Formula & Case & Theory & Remark & Result \\
\hline
the reaction SiFI* → SiF* + I* on Si-terminated hexagonal MoSi2(10-11) & - & rev-vdW-DF2 & this method missed its lab check; the surface itself rearranges & transition-state energy relative to the adsorbed reactant 0.36 eV \\
Cu(111) (clean surface) & ordered monolayer of the phosphonic acid C6H7O3P (R-PO(OH)2 → RPO3* + H2, R = phenyl) & optB88-vdW on rev-vdW-DF2 geometries & not checked against measurements; a small difference, which magnifies errors; at one density or more, includes a rearrangement of the surface; at one density or more, without spin, though the layer may be magnetic & incremental reaction energy per added molecule (4.55 → 5.21 nm⁻², negative if exothermic) 5.4 eV \\